DFT-PBE run on Ta₂SiO₇ (F222) finished: average volume per atom = 14.7 Å³/atom
DFT-PBE run on MgTa₂Rh₄Ir₄ (P4/mmm) finished: formation energy = -0.38 eV atom⁻¹
r²SCAN+U run on MnGeO4 (I41md) finished: theoretical density = 5.70 g/cm3
DFT-r2SCAN run on AcSbTe (P4/nmm) finished: average volume per atom = 34.3 Å³/atom
DFT-r2SCAN run on CrSbO₄ (Cmmm) finished: largest atomic magnetic moment = 2.40 Bohr magnetons, saturation magnetic polarisation J_s = 0.00 T, energy of the lowest non-ferromagnetic order relative to the ferromagnetic state = -5 meV per magnetic atom
DFT-r2SCAN run on LuCu₂O₄ (I4₁/a) finished: formation energy = -1.89 eV atom⁻¹
PBEsol against the same structure run on NaInF4 (I41/amd), compare: structure finished: PBEsol energy relative to the lower-energy structure in its trial report = 11 meV atom⁻¹
DFT-HSE06 run on ScOF (Cmcm) finished: theoretical energy gap = 6.53 eV